Compound; Space group; System; Method; Remark; Result
2H-tungsten diselenide; -; H–O defect pair (H_{i}–O_{Se}), 2H polytype, at the measured lattice, charge +1, C3v symmetry, local vibrational mode: the highest of 4, mainly a stretch of O-H; HSE; -; ν_harm 3705 cm⁻¹
alpha-quartz silica; P3_221; C–C defect pair (CSi–CO), in its lowest form at each charge; DD-r2SCAN; not checked against measurements; (+1/0) CTL above the VBM 5.17 eV
aqueous conversion of [La(H3SiO4)(OH)(H2O)6]⁺ (square antiprismatic, singlet, ligand bound by 1 O, protonated at O ×3) to [La(H3SiO4)(OH)(H2O)5]⁺ (capped trigonal prismatic, singlet, ligand bound by 1 O, protonated at O ×3); -; "balanced by liquid water; ligand, in any protonation state: silicate"; r2SCAN-D4/SMD//B3LYP-D4 with no outer waters; not checked against measurements; standard Gibbs energy change at 25 °C 10.2 kJ mol⁻¹
wurtzite GaN; P63mc; Ni on Ga's site, charge -1, 2 unpaired electrons, no free-carrier scattering, 1e20 defects/cm³, averaged over directions; r2SCAN + T-matrix and Boltzmann transport; "this method missed its lab check on dopants that give free carriers; leaves out scattering by the defect's spin or reorientation"; LTC at 300 K with the defect modelled solely by its mass difference ΔM 228 W/(m K)
splitting of chemisorbed CH3CH(CH3)NH2 into adsorbed CH3CH(CH2)NH2 and a hydrogen adatom on Al-terminated NiAl(100); -; -; optB88-vdW//rev-vdW-DF2; not checked against measurements; surface reaction energy ΔE, each adsorbate in its own cell -0.85 eV
Si(100)-(2×1):H with one H bonded to each Si of every dimer; -; "band of the rock of CH3 bonded to C (mixed with the rock of CH2 bonded to two C; twist of CH2 bonded to two C; one mode per cell) at the reacting site after the step Si-H* + Ru(EtCp)(dmpd) → Si-Ru(EtCp)* + Hdmpd (dmpd = 2,4-dimethylpentadienyl), 1.2 nm² cell"; GGA-PBEsol; the product may have lower forms; ν̃_harm 1040 cm⁻¹
HZO; Pc; N on the O site (NO), on the O site with 2 Hf + 2 Zr neighbours at a mean 2.19 Å, net spin 1 μB at charge 0 and 0 μB at charge -1, in a metastable form at charge 0; DD-r2SCAN; "one charge is never the lowest (negative U); the host also self-traps holes; such barriers missed their lab check, and real ones can be far lower"; Marcus-theory energy barrier to hole capture, initial charge -1 0.10 eV
sphalerite-type ZnS(110), clean surface; -; "etch step (*F)(*S)(*SH)ZnF → the surface without it + ZnF2(g) (ZnF2 leaving; once the site has reacted with 2 HF), 1.22 nm² cell"; r2SCAN+rVV10; "not checked against measurements; no saddle was found"; energy barrier 1.67 eV
clean surface of InGaZnO4 in the amorphous phase; -; "surface O atom (bonded to Ga and In, and to In of the adsorbate; 0.1 Å below the adsorbate-free surface's top heavy atom) beside adsorbed InCp (with a ligand detached from its metal), coverage 0.86 per nm²"; r2SCAN ΔSCF on r2SCAN+rVV10 geometries; "its lab check passed, but had no case like this; one small patch, and a learned potential made the glass; partly dissociated, with a bond stretched by over 18%"; "O 1s binding energy shift relative to the substrate peak 0.22 eV; initial-state component of the O 1s binding energy shift with respect to the substrate line 0.24 eV; O 1s XPS shift due to final-state effects, measured from the substrate's own peak -0.02 eV"
bond-cleaving attack of HF, accompanied by HCl, on the Si–N bond of the Si3N4 cluster model Si(NH2)(OH)2-NH2 in water; -; 3 further explicit waters, etchant at 1 mol/L, its parts already together, associative path; r2SCAN-D4/SMD//B3LYP-D4; "this method missed its lab check; ωB97M-V's Si-N barriers are far below those from measured etch rates"; "effective activation Gibbs energy at 25 °C (maximum rise above the lowest preceding minimum, reactants included) 39.8 kJ mol⁻¹; log10 of the per-bond transition state theory rate in s⁻¹ at 25 °C with 1 M preformed etchant complex 5.8"
gaseous ZnEt2(PMe3); -; name: diethyl(trimethylphosphine)zinc; G0W0@ωB97X-D3(BJ)//ωB97X-D3(BJ); -; ionization energy of occupied level 1, counted from the highest, degenerate levels grouped 7.9 eV
β-silicon nitride; -; Al–Al defect pair (AlSi–AlSi), charge -1, spin 1/2, about Cs symmetry, nucleus: Si with 4 N at 1.69 to 1.75 Å, 3.43 Å from the atom with the most spin, mean of 4 alike; HSE; the isotropic part lacks core polarization; "²⁹Si Fermi contact term 3.31 MHz; anisotropic part b of the silicon-29 hyperfine interaction (where A∥ = a + 2b) -0.47 MHz"
elementary step SiBrCH3* → CH3* + SiBr* over Si/Ti-terminated C54-TiSi2(131) with lattice axes ordered a < b < c; -; -; r2SCAN+rVV10//rev-vdW-DF2; "the same calculation in rev-vdW-DF2 missed its lab check; the saddle has no imaginary mode on a rigid slab; the barrier may be too low, as DFT didn't follow the whole path"; reaction barrier measured from the adsorbed reactant 1.28 eV
intermediate in the aqueous cleavage of the Si-F bond of Si(SiH3)3-F (a cluster model of silicon after a halogen's etch) by acid hydrolysis with H3O⁺; -; "4 further explicit waters, etchant at 1 mol/L, associative path; at this point: adduct"; B3LYP-D4/C-PCM; -; "interatomic distance r(Si-F) for the bond to the departing group 1.745 Å; new Si–O bond length 2.431 Å; entering group–reaction centre–leaving group bond angle 177 deg"
α-quartz germanium dioxide; -; Fe_{i} diffusion, path: the lowest for long-range travel along one line, charge +2; r²SCAN; "a rival form or path lies close; the supercell may bias an open shell's anisotropy; not checked against measurements"; "activation energy for migration under hydrostatic strain, volume change -1.5% 0.134 eV; activation energy for migration under hydrostatic strain, volume change +1.5% 0.090 eV; Em at -2% biaxial (001) in-plane strain 0.181 eV; Em at +2% biaxial (001) in-plane strain 0.021 eV; lowest migration barrier over all orientations with uniaxial stress along [100] giving -1% strain 0.120 eV; lowest migration barrier over all orientations with uniaxial stress along [100] giving +1% strain 0.100 eV"
thermal ALD of IrAl on Al/Ir-terminated IrAl(110) from Ir(C2H4)2Cp, then AlI3, then H2; -; doses: 10 Pa for 2 s then 100 Pa for 10 s then 100 Pa for 10 s, with 5 s purges; a mean-field microkinetic model on optB88-vdW//rev-vdW-DF2 (worse than guessing on published processes); "this model missed its lab check; the window may not be saturated; the model has no sink for the precursor's carbon, so any that stays limits growth"; ALD window lower temperature limit, 50–400 °C scan 125 °C
amorphous phase of In-Ga-Zn-O with 2:3:1 cation stoichiometry; -; "Ga atom (with a share of the trapped electrons; neighbours O at 1.87, 1.88 and 1.95 Å; nearest metal In at 2.68 Å; 1.64 Å from the defect) at an O vacancy (charge 0; the missing O was bonded to 1 In and 2 Ga; nearest metals Ga at 1.6 Å, In at 1.7 Å, Ga at 2.2 Å, Zn at 2.9 Å and In at 3.1 Å)"; HSE06 on r2SCAN geometries; "such values missed their lab check; a learned potential made the glass"; "quadrupole interaction constant C_Q of the ⁷¹Ga nucleus 18.0 MHz; EFG asymmetry parameter η 0.72"
O vacancy decorated with 2 H atoms in the interfacial region of orthorhombic Hf0.5Zr0.5O2(100) on amorphous SiO2; -; 5.7 Å into the amorphous SiO2 from interface 1; HSE; "one site in one model; the passivant doesn't stay bonded at the defect; includes a wider rearrangement of the stack; this method missed its lab check"; ε(+4/+2) − E_VBM (orthorhombic Hf0.5Zr0.5O2) 0.61 eV
aqueous speciation reaction [CrO2(OH)2] + C3H4O4 = [CrO2(C3H3O4)(OH)] + H2O; -; ligand, in any protonation state: malonate; r2SCAN-D4/SMD//B3LYP-D4 with no outer waters; not checked against measurements, and ωB97M-V/SMD's mean absolute error on binding constants is 9.3 log units; decimal logarithm of the equilibrium constant K at 25 °C -4.7
adsorbed Cl atom on the Ru(10-10) surface; -; 1.4 Cl atoms/nm², most stable site; rev-vdW-DF2; -; "ν_min(Cl) (lowest of 3 modes, fixed host) 77 cm⁻¹; second lowest of the three Cl normal-mode frequencies in a rigid host 147 cm⁻¹; highest of the three vibrational frequencies of Cl (host atoms fixed) 266 cm⁻¹"
hafnium oxide; Pca2_1; Si on the Hf site (SiHf), net spin 1 μB at charge -1 and 0 μB at charge -2; DD-r2SCAN + one-dimensional multiphonon theory with HSE06 coupling; such values missed their lab check badly, and real capture can be far faster; electron capture cross-section σn at 300 K via direct multiphonon emission, defect charge q = -1 before capture 8.8e-17 cm²
clean Si0.5Ge0.5(100)-p(2×2) with buckled dimers; -; "surface Si atom (bonded to 3 Ge, and to C of the adsorbate; 0.4 Å below the adsorbate-free surface's top heavy atom) beside reacted GaMe3 (split into C2H6Ga (on Ge) and CH3 (on Si)), coverage 0.82 per nm²"; r2SCAN on r2SCAN+rVV10 geometries; "one random arrangement of the alloy; other products may be lower"; "Q_Bader of Si (ground state) 1.05 e; atoms-in-molecules (AIM) charge on Si with the core vacancy present and its charge counted 0.02 e"
ruthenium diffusion along the Σ=5 (001) twist boundary of face-centred cubic Rh; -; -; RPBE; the same calculation in r2SCAN missed its lab check; "energy barrier for migration along [310] of the pair formed by Ru on a Rh site and a Rh vacancy 0.88 eV; energy barrier for migration along [-130] of the pair formed by Ru on a Rh site and a Rh vacancy 0.67 eV"
aluminum nitride; P6_3mc; cleavage fracture along a (10-10) sheet of Ni_i defects, wurtzite structure, 1.62 Ni per nm² or 1 per 4 primitive cells of the plane, neutral cell, cut between atomic planes 1.79 Å apart, with Al and N outermost on both sides; PBEsol on rescaled r2SCAN geometries; "not checked against measurements; may be of another magnetic state; may depend on the slab's thickness"; "E_seg per Ni atom (bulk → relaxed cleavage surface, negative values weaken cohesion) -2.59 eV; change in relaxed work of separation ΔW_sep/W_sep,0 relative to the pure crystal -14.3 %; relaxed work of separation W_sep (both surfaces combined) 4.02 J/m^2"